First-principles data

formula	space group	theory	bulk modulus [GPa]
UVB$_4$	Pbam	r²SCAN	225
BiSn$_2$Te$_4$	Fdd2	r²SCAN+rVV10	38
Y$_3$ScMg	C2/m	r²SCAN	43
Y2CoAgC	P4/mmm	r²SCAN	105
C$_{16}$H$_{12}$MnN$_8$	C2/c	r²SCAN+rVV10	13
Ca$_2$HfTiN$_4$	P2/m	r²SCAN	186
barium fluorogermanate	R$\bar{3}$	r²SCAN	45
Sc2ZrS3	P63/mmc	r²SCAN	116
Tb5Br8	C2/m	r²SCAN+rVV10	26
LaRh4In6	I-42m	r²SCAN	104
Pd$_3$CuZn$_4$	P4/mmm	r²SCAN	153
BaCa$_6$	C2/m	r²SCAN	15
Sc$_6$Co$_2$Cu	Immm	r²SCAN	75
Y$_3$BiRu$_4$O$_{14}$	R$\bar{3}$m	r²SCAN	201
Zr$_2$Cu$_2$Ga	P4/mbm	r²SCAN	130
FeNiAl$_2$	Fm$\bar{3}$m	r²SCAN	150